Computed values

Formula & Space group & Case & Functional & Remark & Average electron effective mass [m_0] & measured \\
\hline
YSiNO$_2$ & #74 & - & DFT-PBEsol & - & 0.56 & - \\
Sr$_2$NaKCl$_6$ & #146 & -2.4% biaxial strain in the (10-10) plane, other dimensions held & DFT-HSE06 & - & 0.44 & - \\
B$_5$P$_2$AsSb$_2$ & #1 & P1 order with 56% unlike pairs & LAK & - & 0.30 & - \\
Al$_2$InBN$_4$ & #8 & - & LAK & - & 0.30 & - \\
Zn$_2$MgSSe$_2$ & #36 & - & DFT-PBEsol & - & 0.15 & - \\
neon & #225 & - & TASK & - & 0.78 & Ne (solid, Fm-3m): electron mass 0.5 m_e (from Wannier series of methyl iodide impurity, impurity absorption spectra) \\
Hg3 Mg2 S1 Se1 Te3 & C222$_{1}$ & - & DFT-r2SCAN & - & 0.09 & - \\
PbLi$_2$GeS$_3$Se & #35 & Cm order with 44% unlike pairs & WC & - & 0.39 & - \\
PbS & P63mc & - & GLLB-SC & - & 0.25 & PbS (Fm-3m): electron mass 0.1 m_e \\
Na2CdMnCl6 & R3 & - & DFT-PBEsol & - & 1.21 & - \\
SrLi$_2$Se$_2$ & #164 & - & TASK & - & 0.61 & - \\
CH3N3O2S & P-1 & +1% uniaxial strain along [001] & r2SCAN+D3(BJ) & - & 4.65 & - \\
ordered Ga$_{0.625}$Al$_{0.375}$Sb & #160 & - & DFT-r2SCAN & - & 0.05 & - \\
Sc$_2$Sr$_2$O$_5$ & #123 & on the lattice of Sr2Lu2O5 & v2-sregTM & - & 0.79 & - \\
8H-SiC & P63mc & -2.4% biaxial strain in the (11-20) plane, other dimensions held & mBJ & - & 0.41 & unstrained SiC (α, wurtzite, P63mc): electron mass 0.6 m_e \\
niobium pentachloride & #194 & - & r2SCAN+D3(BJ) & doubtful & 3.72 & - \\
C$_{22}$H$_8$S$_6$ & #2 & at 1 GPa & DFT (LDA) & doubtful & 8.30 & - \\
C$_{16}$H$_{22}$N$_2$O$_4$S & #1 & at 4 GPa & rVV10 & - & 0.77 & - \\
HfSn$_3$O$_8$ & #21 & - & SG4 & - & 0.32 & - \\
KScIn2Br6 & R3 & - & DFT-PBEsol & doubtful & 2.66 & - \\
Be$_4$Mg$_2$Se$_3$Te$_3$ & #156 & - & DFT-HSE06 & - & 0.37 & - \\
LaSc3O6 & Imm2 & - & DFT-r2SCAN & - & 2.10 & - \\
Li$_2$C$_2$N$_2$TeSe & #156 & - & DFT-PBEsol & - & 1.25 & - \\
ordered Hf$_{0.75}$Zr$_{0.25}$S$_2$ & #166 & +2.4% uniaxial strain along [1-100] & HSE06+D3 & - & 0.49 & - \\